PBEsol predicts that Ar migration by the interstitial mechanism in 3C-SiC (space group F-43m) (path: the lowest for long-range travel, charge 0) (remark: not checked against measurements) has a lowest principal value of the migration dipole tensor, P_saddle − ⟨P_ground⟩ with the ground state averaged over its orientations (positive when it dilates the lattice) of -11.5 eV, a second-largest eigenvalue of the migration dipole tensor P_sad − ⟨Pgs⟩, ground state averaged over its orientations, positive sign for dilation of 4.1 eV and a largest eigenvalue of ΔPij = Pij(saddle) − ⟨Pij(ground state)⟩ averaged over orientations (positive for lattice expansion) of 21.2 eV.
ωB97X-D3(BJ) gives gaseous AlMe(SH) (name: methyl(sulfanyl)aluminium) a ZPE of 1.221 eV, a lowest harmonic frequency of 36 cm⁻¹ and a highest vibrational frequency in the harmonic approximation of 3154 cm⁻¹.